Calculated properties

## AlN, Sb atom occupying a N lattice site, charge +3, spin 3/2, about C3v symmetry, nucleus: Al with 4 N at 1.87 to 1.98 Å, 1 Sb at 2.54 Å and 3 Al at 2.55 Å, 2.54 Å from the atom with the most spin
DD-PBE0 on HSE06 geometries results
remark: the ground state is unsure
²⁷Al quadrupolar coupling constant: 8.39 MHz
Voronoi atomic spin population ρ: 0.042 electrons